| Compound | Space group | Functional | Remark | Result | expt. |
|---|---|---|---|---|---|
| OsTiLaO$_6$ | Cmm2, no. 35 | r²SCAN | - | largest local moment 0.98 Bohr magnetons; saturation magnetic polarisation J$_s$ 0.00 T; min(E$_{non}$-FM) − E$_{FM}$ -181 meV per magnetic atom | - |
| CrInRb$_2$Cl$_6$ | Fm$\bar{3}$m, no. 225 | r2SCAN+U+rVV10 | - | largest local moment 2.96 Bohr magnetons; saturation magnetic polarisation J$_s$ 0.00 T; min(E$_{non}$-FM) − E$_{FM}$ -40 meV per magnetic atom | - |
| FeSr$_4$O$_5$ | Immm, no. 71 | r2SCAN+U | - | largest local moment 3.31 Bohr magnetons; saturation magnetic polarisation J$_s$ 0.00 T; min(E$_{non}$-FM) − E$_{FM}$ -85 meV per magnetic atom | - |
| LaFeAs2 | P4/nmm | r²SCAN | - | largest local moment 3.06 Bohr magnetons; saturation magnetic polarisation J$_s$ 0.43 T; magnitude of the spin polarization at the Fermi level 36 %; min(E$_{non}$-FM) − E$_{FM}$ 2 meV per magnetic atom | - |
| U$_2$PN | C2/m, no. 12 | r2SCAN+rVV10 | - | largest local moment 1.75 Bohr magnetons; saturation magnetic polarisation J$_s$ 0.00 T; magnitude of the spin polarization at the Fermi level 0.0 %; min(E$_{non}$-FM) − E$_{FM}$ -30.1 meV per magnetic atom | - |
| Cr$_2$Li$_3$O$_5$ | P1, no. 1 | r2SCAN+U | the magnetic order is undecided | largest local moment 2.33 Bohr magnetons; saturation magnetic polarisation J$_s$ 0.68 T; min(E$_{non}$-FM) − E$_{FM}$ 2 meV per magnetic atom | - |
| Pt$_3$Pa | Pm$\bar{3}$m, no. 221 | GGA-PBE | - | largest local moment 0.52 Bohr magnetons; saturation magnetic polarisation J$_s$ 0.12 T; magnitude of the spin polarization at the Fermi level 55 %; min(E$_{non}$-FM) − E$_{FM}$ 11 meV per magnetic atom | - |
| OsRa$_2$O$_5$ | P4/mmm, no. 123 | r²SCAN | - | largest local moment 0.73 Bohr magnetons; saturation magnetic polarisation J$_s$ 0.00 T; min(E$_{non}$-FM) − E$_{FM}$ -103 meV per magnetic atom | - |
| U$_3$K$_2$O$_9$ | P4mm, no. 99 | r2SCAN+U | - | largest local moment 0.93 Bohr magnetons; saturation magnetic polarisation J$_s$ 0.00 T; min(E$_{non}$-FM) − E$_{FM}$ -13 meV per magnetic atom | - |
| Ta2Ru4BeAs | P4/mmm | r²SCAN | - | largest local moment 0.15 Bohr magnetons; saturation magnetic polarisation J$_s$ 0.06 T; magnitude of the spin polarization at the Fermi level 28 %; min(E$_{non}$-FM) − E$_{FM}$ 0.0 meV per magnetic atom | - |
| Ir$_2$Sr | Fd$\bar{3}$m, no. 227 | r²SCAN | - | largest local moment 0.26 Bohr magnetons; saturation magnetic polarisation J$_s$ 0.10 T; magnitude of the spin polarization at the Fermi level 4 %; min(E$_{non}$-FM) − E$_{FM}$ 6 meV per magnetic atom | - |
| VLi$_8$O$_6$ | R$\bar{3}$, no. 148 | r²SCAN | the magnetic order is undecided | largest local moment 0.79 Bohr magnetons; saturation magnetic polarisation J$_s$ 0.10 T; min(E$_{non}$-FM) − E$_{FM}$ 1 meV per magnetic atom | - |
| CrMgF$_6$ | R$\bar{3}$, no. 148 | r2SCAN+U | - | largest local moment 1.64 Bohr magnetons; saturation magnetic polarisation J$_s$ 0.24 T; min(E$_{non}$-FM) − E$_{FM}$ 1 meV per magnetic atom | - |
| Y$_4$RbSe$_4$ | I4/mmm, no. 139 | r²SCAN | - | largest local moment 0.05 Bohr magnetons; saturation magnetic polarisation J$_s$ 0.03 T; magnitude of the spin polarization at the Fermi level 15 % | - |
| Zn$_2$Co$_3$Y | P6/mmm, no. 191 | GGA-PBE | - | largest local moment 1.34 Bohr magnetons; saturation magnetic polarisation J$_s$ 0.45 T; magnitude of the spin polarization at the Fermi level 42 %; min(E$_{non}$-FM) − E$_{FM}$ 10 meV per magnetic atom | - |
| Cr2AsO6 | P42/mnm | r²SCAN | - | largest local moment 2.10 Bohr magnetons; saturation magnetic polarisation J$_s$ 0.69 T; magnitude of the spin polarization at the Fermi level 100 %; min(E$_{non}$-FM) − E$_{FM}$ 16.8 meV per magnetic atom | - |
| Sr2Ni2GeN | Immm | GGA-PBEsol | the magnetic order is undecided | largest local moment 0.11 Bohr magnetons; saturation magnetic polarisation J$_s$ 0.04 T; magnitude of the spin polarization at the Fermi level 2 %; min(E$_{non}$-FM) − E$_{FM}$ 2 meV per magnetic atom | - |
| AlZnGdGe$_2$ | P3m1, no. 156 | r²SCAN | - | largest local moment 7.05 Bohr magnetons; saturation magnetic polarisation J$_s$ 0.00 T; magnitude of the spin polarization at the Fermi level 0.0 %; min(E$_{non}$-FM) − E$_{FM}$ -1 meV per magnetic atom | - |
| RuIrO4 | I41md | r²SCAN | - | largest local moment 0.68 Bohr magnetons; saturation magnetic polarisation J$_s$ 0.00 T; magnitude of the spin polarization at the Fermi level 0.0 %; min(E$_{non}$-FM) − E$_{FM}$ -35 meV per magnetic atom | - |
| V$_3$CrO$_8$ | Cm, no. 8 | r2SCAN+U | - | largest local moment 2.33 Bohr magnetons; saturation magnetic polarisation J$_s$ 0.49 T; magnitude of the spin polarization at the Fermi level 100 %; min(E$_{non}$-FM) − E$_{FM}$ 6 meV per magnetic atom | - |
| PbAuBa | P6$_3$/mmc, no. 194 | r²SCAN | - | largest local moment 0.13 Bohr magnetons; saturation magnetic polarisation J$_s$ 0.07 T; magnitude of the spin polarization at the Fermi level 43 %; min(E$_{non}$-FM) − E$_{FM}$ 31 meV per magnetic atom | - |
| CrGd$_3$S$_6$ | C2/m, no. 12 | GGA-PBE | - | largest local moment 6.88 Bohr magnetons; saturation magnetic polarisation J$_s$ 0.22 T; min(E$_{non}$-FM) − E$_{FM}$ -6 meV per magnetic atom | - |
| GdNi2Al3 | P6/mmm | r²SCAN | - | largest local moment 7.12 Bohr magnetons; saturation magnetic polarisation J$_s$ 0.00 T; magnitude of the spin polarization at the Fermi level 0.0 %; min(E$_{non}$-FM) − E$_{FM}$ -7 meV per magnetic atom | - |
| MnO | R3m, no. 160 | r2SCAN+U | - | largest local moment 4.01 Bohr magnetons; saturation magnetic polarisation J$_s$ 0.00 T; min(E$_{non}$-FM) − E$_{FM}$ -150.2 meV per magnetic atom | MnO (Fm-3m): ordered moment = 5 μB (for Mn, neutron diffraction) |
| MnLi$_2$O$_2$ | Fdd2, no. 43 | r²SCAN | - | largest local moment 3.83 Bohr magnetons; saturation magnetic polarisation J$_s$ 0.00 T; min(E$_{non}$-FM) − E$_{FM}$ -145 meV per magnetic atom | - |
| CuNa$_4$F$_6$ | P$\bar{1}$, no. 2 | HSE | - | largest local moment 0.81 Bohr magnetons; saturation magnetic polarisation J$_s$ 0.08 T; min(E$_{non}$-FM) − E$_{FM}$ 0.0 meV per magnetic atom | - |
| ReKCl$_6$ | C2/c, no. 15 | r²SCAN | - | largest local moment 1.24 Bohr magnetons; saturation magnetic polarisation J$_s$ 0.11 T; magnitude of the spin polarization at the Fermi level 100 %; min(E$_{non}$-FM) − E$_{FM}$ 3 meV per magnetic atom | - |
| AlV$_2$ | I4/mmm, no. 139 | r²SCAN | - | largest local moment 0.68 Bohr magnetons; saturation magnetic polarisation J$_s$ 0.00 T; magnitude of the spin polarization at the Fermi level 0.0 %; min(E$_{non}$-FM) − E$_{FM}$ -2 meV per magnetic atom | - |
| Pt$_2$NiCo$_5$ | P4/mmm, no. 123 | r²SCAN | - | largest local moment 2.11 Bohr magnetons; saturation magnetic polarisation J$_s$ 1.37 T; magnitude of the spin polarization at the Fermi level 69 %; min(E$_{non}$-FM) − E$_{FM}$ 117 meV per magnetic atom | - |
| Fe$_2$CoNiSe$_8$ | P2/m, no. 10 | r2SCAN+rVV10 | - | largest local moment 1.24 Bohr magnetons; saturation magnetic polarisation J$_s$ 0.17 T; magnitude of the spin polarization at the Fermi level 99 %; min(E$_{non}$-FM) − E$_{FM}$ 7 meV per magnetic atom | - |
| NiK$_2$O$_2$ | R$\bar{3}$m, no. 166 | r²SCAN | - | largest local moment 1.28 Bohr magnetons; saturation magnetic polarisation J$_s$ 0.00 T; min(E$_{non}$-FM) − E$_{FM}$ -2.5 meV per magnetic atom | - |
| CdGd$_2$Sb$_4$ | P$\bar{4}$m2, no. 115 | r²SCAN | - | largest local moment 7.10 Bohr magnetons; saturation magnetic polarisation J$_s$ 0.00 T; magnitude of the spin polarization at the Fermi level 0.0 %; min(E$_{non}$-FM) − E$_{FM}$ -8 meV per magnetic atom | - |